First-principles data

## ScTaO4 (space group #65)
PBEsol results
orientationally averaged effective hole mass (harmonic average): 2.111 mₑ
Voigt–Reuss–Hill shear modulus: 95.19 GPa
isotropic Young's modulus in the Voigt–Reuss–Hill (VRH) scheme: 247.0 GPa
Poisson's ratio from the Hill-averaged bulk and shear moduli: 0.297
polycrystalline longitudinal sound velocity: 6.978 km/s

## ZrSSe, free-standing 2D crystal, +1.6% biaxial strain in its plane
HSE06@PBE results
calculated smallest direct gap: 2.369 eV

## HfTi2O6 (space group #21)
PBE results
calculated smallest direct gap: 3.786 eV

## SnHfO4 (space group Cmmm)
PBEsol results
lowest zone-centre optic mode frequency (negative when imaginary): 118.0 cm^-1

## cuprite (Cu2O)
PBE+D3(BJ) results
calculated bandgap energy: 0.49 eV
experiment: band gap = 2.17 eV

## Al2AsN (space group #123), -4.5% uniaxial strain along [100]
PBE+D3(BJ) results
volume: 13.2 Å3/atom

## Hg2Nb2O7 (space group Fd-3m), +1% biaxial strain in the (001) plane, other dimensions held
PBEsol results
mean NN distance: 2.059 Å
shortest Nb–neighbor distance in the first coordination shell: 1.975 Å
distance from Nb to its farthest first-shell neighbor: 1.984 Å

## IrCu (space group #187), -2.25% uniaxial strain along [1-100]
r²SCAN results
electronic density of states near the Fermi level (within about 0.2 eV): 1.059 states/eV per atom
mean Fermi velocity ⟨vF⟩: 3.286 10⁵ m/s

## MgPb2S2Se (space group #71), -1.2% biaxial strain in the (001) plane
PBE results
E_strain: 2.381 meV atom⁻¹
⟨σ∥⟩ (tension positive): -1.256 GPa

## Ni3ZnSi (space group #221)
LDA results
volume: 13.6 Å3/atom

## ZrTi3O8 (space group Cm), -3% biaxial strain in the (100) plane
revPBE results
conduction-band effective mass: 1.71 mₑ

## Ga2PN (space group #115)
r²SCAN results
ΔEf: -0.33 eV atom⁻¹